Formula	Case	Functional	Remark	Result
adsorbed Ta(CH3)I4 + adsorbed H → adsorbed TaI4 + adsorbed CH4 on Al-terminated Al3Ta(110)	-	harmonic transition-state theory on optB88-vdW//rev-vdW-DF2	the same calculation in rev-vdW-DF2 missed its lab check on barriers	log₁₀(k1/s⁻¹), forward step, per site with θ = 1 for each adsorbed reactant, T = 200 °C 5.2; log₁₀(k1/s⁻¹), forward step, per site with θ = 1 for each adsorbed reactant, T = 300 °C 6.6; log₁₀(k1/s⁻¹), forward step, per site with θ = 1 for each adsorbed reactant, T = 400 °C 7.6; log10(k_rev/s⁻¹) at 300 °C, per site at unit coverages -8.7
dissociation of adsorbed HCN into adsorbed CN and H on Ni/Si-terminated NiSi(010) (b < a < c setting)	-	harmonic transition-state theory on optB88-vdW//rev-vdW-DF2	the same calculation in rev-vdW-DF2 missed its lab check on barriers; the surface itself rearranges	log10(k1/s⁻¹), forward step, T = 200 °C 1.5; log10(k1/s⁻¹), forward step, T = 300 °C 3.6; log10(k1/s⁻¹), forward step, T = 400 °C 5.1; log10(k_rev/s⁻¹) at 300 °C, per site at unit coverages 4.2; reactive sticking coefficient at 300 °C (log10) 0.0
cyclopentadiene dehydrogenation (CpH* → (Cp)* + H*) on Ru(10-15)	-	harmonic transition-state theory on rev-vdW-DF2	this method missed its lab check on barriers	log10(k1/s⁻¹), forward step, T = 200 °C 9.1; log10(k1/s⁻¹), forward step, T = 300 °C 9.7; log10(k1/s⁻¹), forward step, T = 400 °C 10.2; log10(k_rev/s⁻¹) at 300 °C, per site at unit coverages 4.0; reactive sticking coefficient at 300 °C (log10) 0.0
dissociation of adsorbed TiF3 into adsorbed TiF2 and F on the Si-terminated (111) surface of C54-phase TiSi2 with 8.8 preadsorbed Si atoms per nm²	in-plane cell area 1.36 nm²	harmonic transition-state theory on optB88-vdW//rev-vdW-DF2	the same calculation in rev-vdW-DF2 missed its lab check on clean surfaces' barriers	log10(k1/s⁻¹), forward step, T = 200 °C 5.6; log10(k1/s⁻¹), forward step, T = 300 °C 6.7; log10(k1/s⁻¹), forward step, T = 400 °C 7.5; log10(k_rev/s⁻¹) at 300 °C, per site at unit coverages 6.9
CH3C(a) → CH2C(a) + H(a) on the Mo(321) facet	-	harmonic transition-state theory on r2SCAN+rVV10//rev-vdW-DF2	the same calculation in rev-vdW-DF2 missed its lab check on barriers	log10(k1/s⁻¹), forward step, T = 200 °C 11.1; log10(k1/s⁻¹), forward step, T = 300 °C 11.4; log10(k1/s⁻¹), forward step, T = 400 °C 11.7; log10(k_rev/s⁻¹) at 300 °C, per site at unit coverages 4.5
the reaction AlH3(N(CH3)3)* → AlH2(N(CH3)3)* + H* on Al/Ni-terminated NiAl(110) precovered with 1.2 acac per nm²	1.64 nm² cell, acac: acetylacetonate	harmonic transition-state theory on rev-vdW-DF2	this method missed its lab check on clean surfaces' barriers; may be too fast, as any rise to the separated fragments isn't counted	log10(k1/s⁻¹), forward step, T = 200 °C 12.4; log10(k1/s⁻¹), forward step, T = 300 °C 12.6; log10(k1/s⁻¹), forward step, T = 400 °C 12.6; log10 of the reactive sticking probability at 300 °C, assuming no blocking by the layer 0.0
CF3C(O)O(a) → CF3CO(a) + O(a) on the Rh(211) facet	-	harmonic transition-state theory on RPBE//rev-vdW-DF2	-	log10(k1/s⁻¹), forward step, T = 200 °C -8.1; log10(k1/s⁻¹), forward step, T = 300 °C -4.6; log10(k1/s⁻¹), forward step, T = 400 °C -2.0; log10(k_rev/s⁻¹) at 300 °C, per site at unit coverages 0.9
reaction C2H2* → 2 CH* on N-terminated ε-TaN(10-11)	-	harmonic transition-state theory on optB88-vdW//rev-vdW-DF2	the same calculation in rev-vdW-DF2 missed its lab check on barriers; a much lower path may exist	log10(k1/s⁻¹), forward step, T = 200 °C -10.7; log10(k1/s⁻¹), forward step, T = 300 °C -6.5; log10(k1/s⁻¹), forward step, T = 400 °C -3.5; log10(k_rev/s⁻¹) at 300 °C, per site at unit coverages -11.4; reactive sticking coefficient at 300 °C (log10) 0.0
CH2CCH* fragmentation step giving CH2C* + CH* on an Ir(111) slab	-	harmonic transition-state theory on optB88-vdW//rev-vdW-DF2	the same calculation in rev-vdW-DF2 missed its lab check on barriers	log10(k1/s⁻¹), forward step, T = 200 °C 4.3; log10(k1/s⁻¹), forward step, T = 300 °C 5.9; log10(k1/s⁻¹), forward step, T = 400 °C 7.0; log10(k_rev/s⁻¹) at 300 °C, per site at unit coverages 0.4
the reaction CHCHCHCCH* → CHCHCCH* + CH* on Si-terminated IrSi(011) (axes b < a < c)	-	harmonic transition-state theory on r2SCAN+rVV10//rev-vdW-DF2	the same calculation in rev-vdW-DF2 missed its lab check on barriers	log10(k1/s⁻¹), forward step, T = 200 °C -2.1; log10(k1/s⁻¹), forward step, T = 300 °C 0.6; log10(k1/s⁻¹), forward step, T = 400 °C 2.5; log10(k_rev/s⁻¹) at 300 °C, per site at unit coverages 5.5
splitting of chemisorbed SiH2Cl into adsorbed SiHCl and a hydrogen adatom on Si-terminated MoSi2(112) with the tetragonal structure	-	harmonic transition-state theory on RPBE//rev-vdW-DF2	no saddle, as the path falls straight to the products	log10(k1/s⁻¹), forward step, T = 200 °C 5.6; log10(k1/s⁻¹), forward step, T = 300 °C 6.7; log10(k1/s⁻¹), forward step, T = 400 °C 7.5; log10(k_rev/s⁻¹) at 300 °C, per site at unit coverages 5.4
reaction SiOC(CH3)(CHC(CH3)(O))* → acac* + Si* on Ru/Si-terminated CsCl-type RuSi(110)	acac: acetylacetonate	harmonic transition-state theory on RPBE//rev-vdW-DF2	-	log10(k1/s⁻¹), forward step, T = 200 °C -1.9; log10(k1/s⁻¹), forward step, T = 300 °C 0.5; log10(k1/s⁻¹), forward step, T = 400 °C 2.3; log10(k_rev/s⁻¹) at 300 °C, per site at unit coverages 8.8
CH2CCHC* → CH2CCC* + H* on the Sc/Si-terminated ScSi(010) surface (lattice constants c < a < b)	-	harmonic transition-state theory on rev-vdW-DF2	this method missed its lab check on barriers	log10(k1/s⁻¹), forward step, T = 200 °C 2.4; log10(k1/s⁻¹), forward step, T = 300 °C 4.2; log10(k1/s⁻¹), forward step, T = 400 °C 5.5; log10(k_rev/s⁻¹) at 300 °C, per site at unit coverages 4.9
elementary step Co(CH2CHCH2)(CO)2* → Co(CO)2* + CH2CHCH2* on CoAl(110) with mixed Al/Co termination	-	harmonic transition-state theory on optB88-vdW//rev-vdW-DF2	the same calculation in rev-vdW-DF2 missed its lab check on barriers; no saddle was found on the path	log10(k1/s⁻¹), forward step, T = 200 °C 4.7; log10(k1/s⁻¹), forward step, T = 300 °C 6.3; log10(k1/s⁻¹), forward step, T = 400 °C 7.5; log10(k_rev/s⁻¹) at 300 °C, per site at unit coverages 5.2
HCHO* → HCO* + H* on the Al-terminated RuAl(100) surface	-	harmonic transition-state theory on rev-vdW-DF2	this method missed its lab check on barriers	log10(k1/s⁻¹), forward step, T = 200 °C 5.2; log10(k1/s⁻¹), forward step, T = 300 °C 6.5; log10(k1/s⁻¹), forward step, T = 400 °C 7.5; log10(k_rev/s⁻¹) at 300 °C, per site at unit coverages 10.9; reactive sticking coefficient at 300 °C (log10) 0.0
elementary reaction Al(C2H5)3* → Al(C2H5)2* + C2H5* on the Al-terminated (001) surface of θ-phase CuAl2 with copper preadsorbed at 21.9 atoms/nm²	in-plane cell area 1.46 nm²	harmonic transition-state theory on optB88-vdW//rev-vdW-DF2	the same calculation in rev-vdW-DF2 missed its lab check on clean surfaces' barriers; the surface itself rearranges; the layer rearranges into a lower form than its reference; an adsorbed state may be short-lived; the layer has a lower arrangement that the search missed; counts from the reactant's rearranged layer; the layer is metastable; may be too fast, as any rise to the separated fragments isn't counted	log10(k1/s⁻¹), forward step, T = 200 °C 10.3; log10(k1/s⁻¹), forward step, T = 300 °C 10.9; log10(k1/s⁻¹), forward step, T = 400 °C 11.3
elementary step SiCl2CH3* → CH3* + SiCl2* on Si-terminated PtSi(011) (b < a < c setting)	-	harmonic transition-state theory on RPBE//rev-vdW-DF2	-	log10(k1/s⁻¹), forward step, T = 200 °C -4.3; log10(k1/s⁻¹), forward step, T = 300 °C -1.4; log10(k1/s⁻¹), forward step, T = 400 °C 0.7; log10(k_rev/s⁻¹) at 300 °C, per site at unit coverages -2.2
transfer of the CH3C(CH2)(CH3)N ligand from adsorbed W(CH3C(CH2)(CH3)N) to the W(110) surface, giving W* and CH3C(CH2)(CH3)N*	-	harmonic transition-state theory on r2SCAN+rVV10//rev-vdW-DF2	the same calculation in rev-vdW-DF2 missed its lab check on barriers; the saddle is mainly another motion than the bond's breaking	log10(k1/s⁻¹), forward step, T = 200 °C 11.1; log10(k1/s⁻¹), forward step, T = 300 °C 11.4; log10(k1/s⁻¹), forward step, T = 400 °C 11.6; log10(k_rev/s⁻¹) at 300 °C, per site at unit coverages 8.5
the reaction Cu(cod)* → Cu* + cod* on Cu(111)	cod: 1,5-cyclooctadiene	harmonic transition-state theory on optB88-vdW//rev-vdW-DF2	the same calculation in rev-vdW-DF2 missed its lab check on barriers	log10(k1/s⁻¹), forward step, T = 200 °C 5.0; log10(k1/s⁻¹), forward step, T = 300 °C 6.4; log10(k1/s⁻¹), forward step, T = 400 °C 7.4; log10(k_rev/s⁻¹) at 300 °C, per site at unit coverages 12.1